First-principles data

CF2 on GaN(0001) terminated by a 3:1 mix of OH and H2O on the top Ga atoms, non-dissociative adsorption, θ = 0.95 nm⁻² by RPBE-D3//r2SCAN+rVV10 (remark: not checked against measurements; the slab has an unscreened polarization field; the surface is metastable, as it has a lower form; at best metastable, as a reacted form is lower in r2SCAN+rVV10) -> energy of adsorption, negative when adsorption is favorable -0.26 eV
IGZO (InGaZnO4) (P2/m), Os_Ga defect, Ga and Zn ordered in rows, charge +3, spin 1, about Cs symmetry, nucleus: O with 1 Os at 1.76 Å and 2 Zn at 2.15 Å, 1.76 Å from the atom with the most spin by HSE06 -> isotropic ¹⁷O hyperfine constant A_iso -7.26 MHz, ¹⁷O anisotropic HFCC A_aniso (A∥ = A_iso + 2A_aniso) -15.2 MHz, ¹⁷O quadrupole coupling constant 6.27 MHz, electric field gradient asymmetry parameter 0.63, Voronoi atomic spin population ρ 0.156 electrons, l = 0 projected spin population in the atom's PAW sphere 0.002 electrons